Relaxed structures from a DFT study of an N vacancy near the interface of Al2SiO5 on GaN(0001)

They can include metastable forms and reference structures, such as a clean host or a free molecule. Learned potentials proposed many of the starting structures, and made any amorphous part.

A periodic cell (Al30Ga75H4N74O76Si15, net moment 1 μB), relaxed in r2SCAN:
274
Lattice="11.4785 0 0 -0.4415 11.47 0 0.5053 -0.5656 23.5528" pbc="T T T"
N 3.555 0.954 0.043
N 0.456 1.659 0.049
N 4.841 6.333 0.018
N 0.969 10.107 0.049
N 2.623 4.029 0.144
N 8.02 5.581 0.117
N 10.351 7.846 0.121
N 7.219 8.599 0.089
N 9.344 10.873 0.103
Ga 8.435 0.737 0.502
Ga 5.351 1.525 0.507
Ga 10.668 3.017 0.626
Ga 7.537 3.75 0.563
Ga 4.436 4.553 0.63
Ga 9.844 6.024 0.65
Ga 3.49 7.625 0.636
Ga 5.814 9.839 0.567
Ga 2.779 10.569 0.599
Ga 2.213 2.23 0.702
Ga 1.348 5.389 0.747
Ga 6.614 6.833 0.659
Ga 0.845 8.127 0.729
Ga -0.351 11.366 0.729
Ga 8.946 9.07 0.759
N 8.452 0.686 2.484
N 5.379 1.449 2.485
N 7.579 3.739 2.527
N 5.821 9.879 2.532
N 2.277 2.187 2.627
N 10.673 2.976 2.581
N 4.489 4.498 2.592
N 9.807 6.032 2.6
N 6.696 6.805 2.608
N 3.62 7.563 2.631
N 2.744 10.614 2.559
N -0.358 11.373 2.643
N 1.405 5.258 2.707
N 0.561 8.314 2.659
N 8.932 9.091 2.666
Ga 6.698 0.186 3.17
Ga 3.627 0.92 3.199
Ga 8.896 2.465 3.172
Ga 5.817 3.228 3.177
Ga 2.737 3.977 3.242
Ga 8.026 5.525 3.196
Ga 4.933 6.282 3.221
Ga 10.271 7.81 3.249
Ga 7.135 8.591 3.215
Ga 4.064 9.347 3.215
Ga 0.99 10.102 3.244
Ga 9.336 10.895 3.231
Ga 0.511 1.698 3.252
Ga 11.113 4.75 3.255
Ga 1.876 7.043 3.304
N 6.711 0.175 5.135
N 8.915 2.457 5.132
N 5.828 3.223 5.136
N 3.624 0.924 5.161
N 0.527 1.69 5.201
N 2.742 3.973 5.197
N 11.122 4.747 5.197
N 8.035 5.52 5.154
N 4.941 6.28 5.175
N 1.865 7.053 5.241
N 10.257 7.822 5.2
N 7.143 8.59 5.169
N 4.065 9.353 5.172
N 0.982 10.12 5.198
N 9.355 10.886 5.177
Ga 11.564 -0.095 5.83
Ga 8.473 0.685 5.793
Ga 5.385 1.447 5.78
Ga 2.302 2.194 5.821
Ga 10.674 2.964 5.801
Ga 7.592 3.73 5.77
Ga 4.507 4.498 5.795
Ga 1.42 5.255 5.811
Ga 9.803 6.032 5.792
Ga 6.703 6.796 5.784
Ga 3.641 7.566 5.82
Ga 0.545 8.34 5.839
Ga 8.914 9.094 5.798
Ga 5.822 9.864 5.804
Ga 2.747 10.617 5.832
N 8.493 0.68 7.745
N 5.383 1.454 7.728
N 10.69 2.963 7.75
N 7.6 3.725 7.725
N 4.503 4.503 7.746
N 9.822 6.031 7.733
N 6.704 6.793 7.734
N 11.56 -0.102 7.797
N 2.301 2.19 7.79
N 1.428 5.264 7.759
N 3.646 7.564 7.764
N 0.562 8.355 7.793
N 8.923 9.088 7.753
N 5.821 9.862 7.76
N 2.748 10.611 7.795
Ga 6.716 0.188 8.346
Ga 8.045 5.524 8.315
Ga 3.644 0.917 8.409
Ga 0.52 1.686 8.396
Ga 8.93 2.464 8.378
Ga 5.825 3.237 8.362
Ga 2.747 3.993 8.388
Ga 11.143 4.749 8.356
Ga 4.944 6.277 8.403
Ga 1.886 7.052 8.384
Ga 10.267 7.818 8.36
Ga 7.152 8.575 8.371
Ga 4.065 9.325 8.445
Ga 9.344 10.858 8.422
Ga 0.989 10.138 8.465
N 8.068 5.536 10.242
N 6.72 0.213 10.269
N 8.947 2.478 10.34
N 5.823 3.253 10.309
N 11.159 4.742 10.307
N 1.898 7.048 10.317
N 10.304 7.802 10.296
N 7.144 8.561 10.313
N 3.654 0.916 10.376
N 0.509 1.682 10.363
N 2.738 3.995 10.357
N 4.939 6.257 10.359
N 4.065 9.298 10.409
N 9.311 10.841 10.404
N 0.987 10.175 10.473
Ga 9.826 6.031 10.846
Ga 5.422 1.455 10.932
Ga 2.297 2.195 10.874
Ga 7.6 3.783 10.862
Ga 1.426 5.294 10.928
Ga 6.716 6.771 10.891
Ga 0.58 8.324 10.911
Ga 5.848 9.876 10.903
Ga 11.49 -0.08 11.033
Ga 8.447 0.699 10.96
Ga 10.7 2.991 10.968
Ga 4.504 4.499 11.009
Ga 8.914 9.004 11.01
Ga 3.635 7.511 11.111
Ga 2.812 10.605 11.116
H 9.045 8.619 12.482
O 6.018 10.347 12.613
O 2.278 2.044 12.745
O 7.581 3.818 12.715
O 9.779 5.649 12.691
O 6.836 6.402 12.679
O 0.985 8.259 12.703
O 8.381 1.067 12.83
O 5.508 1.787 12.802
O 1.163 5.462 12.824
O 11.108 0.34 12.889
O 11.121 3.132 12.877
O 4.196 4.142 12.866
O 3.579 7.055 12.894
O 3.307 10.642 12.895
Al 7.159 2.242 13.429
Al 0.639 1.743 13.489
Al 3.917 2.225 13.547
Al 11.134 4.814 13.455
Al 8.183 5.43 13.502
Al 2.17 6.596 13.77
Al 9.54 0.163 13.872
O 8.18 10.069 13.986
Si 6.495 10.067 14.086
Si 0.602 8.84 14.151
Al 6.366 7.06 14.281
Si 4.329 4.747 14.394
Si 2.899 10.862 14.42
O 10.545 8.866 14.489
O 1.398 10.197 14.494
O 8.142 7.057 14.6
O 5.942 8.659 14.624
O 3.538 0.976 14.766
O 5.552 5.631 14.836
Al 8.878 8.631 14.843
O 8.681 4.529 14.925
O 2.901 5.335 15.005
O 1.203 7.529 15.005
O 0.834 1.63 15.138
O 7.25 2.356 15.108
O 4.26 3.223 15.059
O 6.571 -0.303 15.177
O 11.147 5.255 15.213
O 9.728 0.719 15.462
O 3.622 10.314 15.838
Si 9.733 4.8 16.039
Al 0.082 6.781 16.323
O 8.628 9.219 16.42
Al 3.927 2.199 16.532
Si 6.814 2.427 16.6
Al 1.192 1.137 16.697
Al 5.272 11.003 16.66
O 5.499 1.427 16.841
Al 2.527 4.711 16.763
O 10.005 3.47 16.941
O 0.825 10.796 16.939
Al 9.509 1.167 17.05
O 1.447 3.331 17
O 9.736 6.18 16.952
O 1.515 6.113 17.135
O 6.553 3.87 17.209
O 2.85 1.064 17.346
O 11.262 8.228 17.263
O 4.113 6.901 17.415
Al 2.704 10.713 17.374
O 7.877 1.637 17.619
O 3.898 3.792 17.552
O 6.785 6.86 17.792
O 6.578 10.09 17.808
Al 11.48 3.273 17.883
Si 0.462 9.505 17.88
Si 8.191 9.655 17.855
O 11.235 1.42 17.963
Al 2.531 7.337 17.985
O 2.088 9.082 18.047
Al 8.483 6.773 18.241
O 4.26 10.788 18.207
O 9.409 -0.331 18.256
Al 5.42 4.069 18.526
Si 5.342 6.958 18.483
O 8.575 8.451 18.86
O 11.316 10.171 19.189
Al 10.793 0.104 19.297
O 11.278 4.22 19.315
O 8.794 5.38 19.308
Al 5.452 10.073 19.252
O 5.243 5.592 19.448
O 5.004 8.31 19.399
Al 7.504 1.779 19.462
O 2.222 6.648 19.481
O 9.146 2.626 19.596
O 6.128 2.845 19.619
Si 9.7 4.188 19.786
O 7.059 0.088 20.015
O 10.733 0.913 20.913
Si 2.302 6.582 21.037
O 5.19 10.067 21.109
O 1.865 -0.409 21.316
O 1.427 2.637 21.325
O 2.448 8.443 21.334
O 7.889 9.763 21.332
O 7.61 2.038 21.365
O 4.548 2.79 21.427
O 10.088 3.944 21.398
O 2.244 4.904 21.388
O 0.5 6.362 21.42
O 9.352 7.194 21.403
O 6.289 7.44 21.407
Al 9.424 2.194 21.548
Si 6.191 3 21.541
O 6.659 4.539 21.495
O 3.915 6.667 21.518
Al 4.622 8.371 21.494
O 11.36 8.902 21.535
Si 6.662 10.778 21.518
Al 0.467 4.339 21.598
Al 5.54 5.851 21.568
Al 0.914 1.004 21.745
Al 2.999 3.372 21.849
Al 7.88 8.063 21.756
Si 10.828 7.428 21.95
Si 1.344 9.542 21.869
H 4 0.39 22.576
H 9.886 10.216 22.64
H 8.505 5.043 22.65
N 7.143 -0.322 23.26
N 9.433 1.947 23.43
N 6.26 2.738 23.435
N 4.594 8.778 23.434
N 11.655 4.207 23.513

A periodic cell (Al30Ga75H4N74O76Si15, charge +1), relaxed in r2SCAN:
274
Lattice="11.4785 0 0 -0.4415 11.47 0 0.5053 -0.5656 23.5528" pbc="T T T"
N 3.55 0.949 0.034
N 0.46 1.666 0.044
N 2.643 4.035 0.123
N 8.025 5.572 0.104
N 10.309 7.847 0.106
N 7.198 8.6 0.071
N 0.966 10.075 0.058
N 9.343 10.878 0.093
Ga 8.433 0.741 0.507
Ga 5.35 1.516 0.51
Ga 10.685 3.042 0.619
Ga 7.539 3.744 0.56
Ga 4.465 4.527 0.619
Ga 9.83 6.02 0.642
Ga 6.632 6.826 0.647
Ga 3.57 7.537 0.632
Ga 5.786 9.823 0.567
Ga 2.774 10.576 0.609
Ga 2.215 2.234 0.697
Ga 1.399 5.38 0.727
Ga 0.684 8.203 0.74
Ga -0.361 11.378 0.731
Ga 8.911 9.087 0.752
N 8.447 0.698 2.48
N 5.372 1.457 2.481
N 7.575 3.748 2.52
N 5.808 9.886 2.522
N 2.273 2.207 2.617
N 10.674 2.998 2.568
N 4.487 4.507 2.577
N 9.8 6.048 2.588
N 6.689 6.814 2.595
N 3.602 7.575 2.597
N 2.732 10.627 2.556
N -0.366 11.39 2.638
N 1.403 5.301 2.659
N 0.541 8.339 2.657
N 8.919 9.106 2.656
Ga 6.691 0.195 3.17
Ga 3.622 0.937 3.204
Ga 8.895 2.479 3.17
Ga 5.815 3.235 3.178
Ga 2.734 4 3.231
Ga 11.11 4.772 3.244
Ga 8.018 5.532 3.195
Ga 4.928 6.289 3.216
Ga 7.123 8.6 3.216
Ga 4.055 9.362 3.213
Ga 9.327 10.908 3.234
Ga 0.506 1.717 3.25
Ga 1.865 7.072 3.3
Ga 10.246 7.824 3.26
Ga 0.98 10.129 3.258
N 6.706 0.186 5.128
N 8.913 2.471 5.124
N 5.821 3.236 5.13
N 8.03 5.532 5.146
N 3.618 0.938 5.156
N 0.523 1.706 5.191
N 2.732 3.993 5.177
N 11.124 4.764 5.179
N 4.932 6.296 5.16
N 1.858 7.071 5.226
N 10.249 7.836 5.197
N 7.136 8.602 5.162
N 4.057 9.363 5.161
N 0.976 10.135 5.198
N 9.35 10.899 5.172
Ga 11.557 -0.078 5.835
Ga 8.468 0.699 5.794
Ga 5.381 1.46 5.781
Ga 2.296 2.212 5.819
Ga 10.671 2.981 5.798
Ga 7.588 3.742 5.77
Ga 4.5 4.512 5.792
Ga 1.416 5.274 5.814
Ga 9.798 6.043 5.791
Ga 6.697 6.808 5.784
Ga 3.635 7.58 5.823
Ga 0.538 8.355 5.844
Ga 8.905 9.109 5.803
Ga 5.816 9.876 5.805
Ga 2.743 10.631 5.835
N 8.489 0.693 7.74
N 5.38 1.466 7.724
N 10.688 2.979 7.743
N 7.597 3.737 7.719
N 4.498 4.516 7.737
N 9.819 6.042 7.726
N 6.699 6.805 7.728
N 11.556 -0.087 7.793
N 2.298 2.206 7.782
N 1.425 5.279 7.754
N 3.641 7.577 7.76
N 0.558 8.368 7.789
N 8.918 9.101 7.751
N 5.817 9.873 7.755
N 2.746 10.624 7.792
Ga 6.713 0.2 8.347
Ga 8.042 5.536 8.316
Ga 3.64 0.931 8.41
Ga 0.517 1.702 8.397
Ga 8.927 2.477 8.379
Ga 5.822 3.25 8.362
Ga 2.744 4.007 8.391
Ga 11.139 4.763 8.36
Ga 4.939 6.289 8.405
Ga 1.882 7.066 8.389
Ga 10.262 7.829 8.361
Ga 7.148 8.587 8.374
Ga 4.062 9.338 8.449
Ga 9.341 10.872 8.424
Ga 0.985 10.152 8.466
N 8.066 5.546 10.239
N 6.719 0.223 10.268
N 8.946 2.49 10.338
N 5.821 3.265 10.306
N 11.158 4.754 10.306
N 1.894 7.062 10.318
N 10.301 7.812 10.291
N 7.143 8.572 10.314
N 3.653 0.929 10.373
N 0.508 1.696 10.361
N 2.736 4.009 10.356
N 4.936 6.269 10.357
N 4.064 9.31 10.412
N 9.312 10.854 10.4
N 0.986 10.188 10.466
Ga 9.823 6.042 10.848
Ga 5.422 1.466 10.93
Ga 2.296 2.207 10.877
Ga 7.598 3.794 10.864
Ga 1.424 5.307 10.934
Ga 6.715 6.78 10.892
Ga 0.574 8.339 10.911
Ga 5.847 9.888 10.91
Ga 11.491 -0.067 11.033
Ga 8.448 0.709 10.96
Ga 10.699 3.003 10.972
Ga 4.503 4.512 11.011
Ga 8.915 9.017 11.009
Ga 3.632 7.522 11.114
Ga 2.809 10.617 11.117
H 9.064 8.642 12.483
O 6.031 10.358 12.619
O 2.284 2.049 12.746
O 7.584 3.822 12.717
O 9.777 5.657 12.69
O 6.835 6.403 12.676
O 0.97 8.288 12.699
O 8.389 1.07 12.83
O 5.515 1.792 12.8
O 1.162 5.474 12.828
O 11.117 0.346 12.89
O 11.125 3.142 12.877
O 4.198 4.149 12.866
O 3.579 7.061 12.896
O 3.304 10.657 12.896
Al 7.167 2.245 13.429
Al 0.643 1.754 13.493
Al 3.925 2.228 13.543
Al 11.131 4.825 13.458
Al 8.185 5.433 13.507
Al 2.185 6.585 13.783
Al 9.547 0.162 13.869
O 8.192 10.065 13.999
Si 6.505 10.069 14.092
Si 0.609 8.846 14.157
Al 6.363 7.065 14.274
Si 4.34 4.745 14.397
Si 2.899 10.871 14.423
O 10.557 8.835 14.529
O 1.398 10.208 14.507
O 8.137 7.056 14.6
O 5.942 8.664 14.624
O 3.548 0.985 14.774
O 5.555 5.638 14.841
O 8.698 4.531 14.927
Al 8.882 8.623 14.856
O 2.906 5.32 15.011
O 1.232 7.54 15.006
O 0.847 1.652 15.144
O 7.269 2.352 15.109
O 4.287 3.221 15.055
O 6.589 -0.305 15.191
O 11.151 5.278 15.215
O 9.748 0.708 15.462
O 3.627 10.322 15.841
Si 9.739 4.826 16.047
Al 0.087 6.802 16.311
O 8.622 9.198 16.439
Al 3.948 2.185 16.513
Si 6.833 2.421 16.601
Al 1.202 1.171 16.709
Al 5.275 10.995 16.663
O 5.518 1.422 16.848
Al 2.521 4.699 16.767
O 9.728 6.214 16.947
O 1.44 3.32 17.04
O 10.011 3.53 16.988
O 0.826 10.818 16.956
Al 9.512 1.108 17.056
O 1.511 6.109 17.133
O 6.572 3.859 17.222
O 2.864 1.074 17.347
O 11.276 8.235 17.278
O 4.114 6.896 17.424
Al 2.705 10.724 17.372
O 3.906 3.787 17.545
O 7.896 1.624 17.622
O 6.781 6.852 17.819
O 6.572 10.071 17.823
Al 11.47 3.28 17.919
Si 0.473 9.516 17.887
Si 8.183 9.633 17.872
O 11.218 1.421 17.976
Al 2.525 7.338 17.972
O 2.097 9.088 18.047
Al 8.486 6.771 18.241
O 4.259 10.789 18.212
O 9.409 -0.355 18.273
Al 5.423 4.056 18.52
Si 5.334 6.953 18.494
O 8.568 8.44 18.888
O 11.335 10.174 19.207
Al 10.798 0.097 19.3
O 8.809 5.382 19.314
Al 5.44 10.068 19.259
O 11.295 4.199 19.391
O 4.983 8.301 19.421
Al 7.507 1.758 19.454
O 5.241 5.579 19.468
O 2.233 6.646 19.473
O 9.142 2.623 19.615
O 6.137 2.832 19.625
Si 9.69 4.183 19.81
O 7.031 0.073 20.015
O 10.736 0.904 20.92
Si 2.301 6.577 21.026
O 5.183 10.049 21.135
O 1.876 -0.42 21.348
O 1.432 2.627 21.317
O 2.44 8.422 21.34
O 7.888 9.77 21.334
O 7.611 1.996 21.369
O 4.553 2.79 21.422
O 10.067 3.938 21.428
O 2.235 4.902 21.382
O 0.492 6.367 21.407
O 9.337 7.187 21.394
O 6.282 7.428 21.4
Al 9.421 2.182 21.546
Si 6.201 2.982 21.52
Al 0.458 4.336 21.535
O 6.685 4.518 21.485
Al 5.552 5.824 21.506
O 3.91 6.645 21.534
Al 4.615 8.347 21.477
O 11.351 8.902 21.541
Si 6.651 10.774 21.52
Al 0.916 0.999 21.74
Al 7.87 8.065 21.732
Al 3 3.37 21.824
Si 10.812 7.423 21.925
Si 1.34 9.525 21.864
H 3.998 0.384 22.567
H 8.505 5.028 22.637
H 9.88 10.224 22.629
N 7.129 -0.343 23.27
N 9.448 1.953 23.432
N 6.271 2.717 23.424
N 4.533 8.718 23.449
N 11.701 4.263 23.497
N 5.387 5.726 23.539

A periodic cell (Al30Ga75H4N74O76Si15, charge +1), relaxed in r2SCAN:
274
Lattice="11.4785 0 0 -0.4415 11.47 0 0.5053 -0.5656 23.5528" pbc="T T T"
N 3.564 0.932 0.036
N 7.229 8.563 0.041
N 1.007 10.069 0.037
N 0.443 1.648 0.093
N 2.639 4.019 0.059
N 8.028 5.554 0.093
N 10.365 7.825 0.081
N 9.376 10.847 0.071
Ga 8.459 0.712 0.508
Ga 5.37 1.488 0.504
Ga 10.676 3.024 0.646
Ga 7.534 3.728 0.563
Ga 4.456 4.518 0.607
Ga 9.847 6.001 0.622
Ga 6.632 6.811 0.635
Ga 5.826 9.8 0.553
Ga 2.803 10.561 0.611
Ga 2.22 2.211 0.692
Ga 1.404 5.351 0.72
Ga 3.57 7.544 0.651
Ga 0.727 8.205 0.728
Ga 8.941 9.052 0.72
Ga -0.331 11.334 0.728
N 8.469 0.677 2.48
N 5.39 1.437 2.479
N 7.582 3.732 2.519
N 5.835 9.868 2.515
N 2.285 2.195 2.61
N 10.678 2.985 2.586
N 4.489 4.493 2.566
N 1.414 5.282 2.648
N 9.813 6.032 2.57
N 6.698 6.797 2.584
N 3.614 7.563 2.611
N 0.56 8.326 2.648
N 8.938 9.084 2.631
N 2.751 10.614 2.563
N -0.349 11.364 2.638
Ga 6.71 0.175 3.166
Ga 3.637 0.923 3.201
Ga 0.517 1.696 3.244
Ga 8.9 2.46 3.174
Ga 5.82 3.22 3.17
Ga 2.742 3.983 3.233
Ga 11.119 4.76 3.244
Ga 8.031 5.519 3.186
Ga 4.939 6.273 3.213
Ga 10.265 7.809 3.247
Ga 7.145 8.582 3.205
Ga 4.078 9.351 3.211
Ga 9.345 10.883 3.228
Ga 1.876 7.055 3.297
Ga 1 10.112 3.262
N 6.719 0.172 5.126
N 8.921 2.456 5.126
N 5.83 3.224 5.124
N 8.044 5.519 5.139
N 3.629 0.926 5.155
N 0.534 1.69 5.188
N 2.741 3.98 5.177
N 11.135 4.753 5.178
N 4.945 6.281 5.157
N 1.869 7.055 5.223
N 10.263 7.822 5.187
N 7.153 8.587 5.155
N 4.073 9.351 5.162
N 0.99 10.119 5.201
N 9.363 10.881 5.168
Ga 11.57 -0.093 5.833
Ga 8.481 0.682 5.791
Ga 5.393 1.447 5.777
Ga 2.307 2.197 5.818
Ga 10.682 2.966 5.793
Ga 7.597 3.73 5.765
Ga 4.511 4.499 5.789
Ga 1.426 5.261 5.815
Ga 9.81 6.032 5.788
Ga 6.71 6.795 5.778
Ga 3.647 7.567 5.819
Ga 0.55 8.34 5.843
Ga 8.92 9.093 5.8
Ga 5.832 9.861 5.801
Ga 2.757 10.617 5.835
N 8.501 0.68 7.739
N 5.39 1.455 7.721
N 10.698 2.967 7.739
N 7.606 3.727 7.715
N 4.507 4.504 7.734
N 9.83 6.033 7.725
N 6.71 6.794 7.723
N 8.931 9.088 7.75
N 11.568 -0.1 7.794
N 2.307 2.194 7.781
N 1.435 5.268 7.754
N 3.651 7.565 7.758
N 0.569 8.356 7.79
N 5.829 9.861 7.753
N 2.756 10.612 7.793
Ga 6.723 0.189 8.344
Ga 8.052 5.525 8.312
Ga 3.651 0.92 8.408
Ga 0.526 1.69 8.395
Ga 8.938 2.466 8.374
Ga 5.832 3.239 8.359
Ga 2.753 3.996 8.389
Ga 11.149 4.751 8.357
Ga 4.95 6.278 8.399
Ga 1.893 7.054 8.391
Ga 10.275 7.818 8.365
Ga 7.16 8.575 8.37
Ga 4.074 9.326 8.447
Ga 9.352 10.86 8.424
Ga 0.997 10.138 8.47
N 8.076 5.539 10.236
N 6.727 0.215 10.265
N 8.954 2.482 10.334
N 5.829 3.257 10.303
N 11.166 4.745 10.303
N 1.905 7.051 10.322
N 10.315 7.804 10.299
N 7.153 8.563 10.311
N 3.661 0.919 10.372
N 0.515 1.686 10.359
N 2.744 3.999 10.353
N 4.945 6.259 10.352
N 4.074 9.3 10.411
N 9.321 10.845 10.403
N 0.995 10.174 10.477
Ga 9.833 6.032 10.847
Ga 5.43 1.459 10.929
Ga 2.303 2.198 10.873
Ga 7.607 3.786 10.86
Ga 1.431 5.294 10.934
Ga 6.724 6.771 10.886
Ga 0.59 8.326 10.927
Ga 5.857 9.879 10.906
Ga 11.5 -0.074 11.035
Ga 8.455 0.702 10.957
Ga 10.706 2.995 10.971
Ga 4.51 4.504 11.007
Ga 8.923 9.007 11.01
Ga 3.645 7.511 11.113
Ga 2.822 10.609 11.12
H 9.059 8.629 12.484
O 6.038 10.354 12.614
O 2.286 2.048 12.742
O 7.593 3.819 12.713
O 9.784 5.656 12.69
O 6.834 6.395 12.672
O 1.005 8.255 12.725
O 8.391 1.068 12.827
O 5.516 1.796 12.798
O 1.161 5.469 12.828
O 11.125 0.346 12.893
O 11.126 3.141 12.877
O 4.193 4.153 12.864
O 3.589 7.048 12.896
O 3.31 10.649 12.901
Al 7.17 2.244 13.425
Al 0.648 1.757 13.495
Al 3.925 2.24 13.54
Al 11.133 4.822 13.466
Al 8.189 5.431 13.501
Al 2.166 6.613 13.764
Al 9.552 0.162 13.864
O 8.195 10.066 13.999
Si 6.507 10.071 14.09
Si 0.617 8.847 14.172
Al 6.362 7.064 14.266
Si 4.32 4.763 14.393
Si 2.905 10.878 14.425
O 10.559 8.848 14.508
O 1.403 10.213 14.511
O 8.138 7.051 14.591
O 5.947 8.664 14.622
O 3.549 0.993 14.767
O 5.539 5.649 14.841
Al 8.885 8.618 14.842
O 8.713 4.532 14.922
O 2.887 5.336 15.014
O 1.234 7.544 15.032
O 0.851 1.687 15.148
O 7.269 2.368 15.104
O 4.272 3.237 15.051
O 6.591 -0.299 15.184
O 11.156 5.29 15.226
O 9.755 0.714 15.454
O 3.632 10.339 15.846
Si 9.74 4.838 16.05
Al 0.089 6.807 16.332
O 8.619 9.165 16.434
Al 3.95 2.201 16.507
Si 6.835 2.432 16.596
Al 1.197 1.2 16.716
Al 5.278 11.008 16.661
O 5.518 1.435 16.835
Al 2.517 4.716 16.769
O 10.003 3.559 17.01
O 9.72 6.224 16.954
O 0.808 10.855 16.958
Al 9.503 1.083 17.053
O 1.427 3.338 17.066
O 6.574 3.867 17.227
O 1.5 6.112 17.193
O 2.863 1.099 17.345
O 11.277 8.255 17.272
Al 2.711 10.756 17.379
O 3.901 3.799 17.541
O 4.069 6.859 17.454
O 7.894 1.625 17.611
O 6.753 6.798 17.814
O 6.568 10.073 17.802
Al 11.452 3.283 17.937
Si 0.464 9.545 17.878
Si 8.171 9.622 17.858
O 11.196 1.43 17.988
Al 2.504 7.389 17.979
O 2.095 9.13 18.004
O 9.41 -0.374 18.245
Al 8.461 6.76 18.233
O 4.271 10.815 18.218
Al 5.415 4.065 18.521
Si 5.314 6.949 18.498
O 8.522 8.425 18.885
O 11.311 10.174 19.203
Al 10.772 0.091 19.306
O 8.793 5.391 19.333
Al 5.45 10.064 19.256
Al 7.49 1.765 19.442
O 11.279 4.181 19.431
O 4.995 8.307 19.384
O 5.175 5.585 19.487
O 9.108 2.633 19.609
O 6.103 2.822 19.612
O 2.094 6.934 19.555
Si 9.659 4.178 19.822
O 7.141 0.066 19.999
O 10.633 0.886 20.932
Si 2.292 6.263 20.924
O 2.308 4.648 21.049
O 5.299 10.051 21.119
O 2.842 8.992 21.249
O 1.747 -0.346 21.345
O 1.344 2.55 21.347
O 7.979 9.742 21.344
O 7.578 2.004 21.371
O 4.538 2.53 21.432
O 10.03 3.916 21.441
O 9.441 7.211 21.37
O 6.251 7.428 21.399
O 0.161 8.738 21.436
Si 6.148 2.924 21.532
Al 0.435 4.205 21.507
O 6.538 4.485 21.489
Al 5.486 5.851 21.533
O 0.605 6.197 21.487
Al 4.526 8.436 21.488
Si 6.745 10.756 21.502
Al 9.37 2.169 21.556
O 3.761 6.652 21.57
Al 7.896 8.023 21.694
Al 0.775 0.973 21.805
Al 2.996 3.182 21.773
Si 1.503 9.601 21.815
Si 10.934 7.375 21.903
H 4.024 0.37 22.568
H 8.513 5.005 22.627
H 9.884 10.203 22.605
N 7.176 -0.359 23.261
N 9.444 1.937 23.439
N 6.262 2.702 23.435
N 11.712 4.223 23.482
N 5.366 5.729 23.542
N 4.573 8.708 23.48
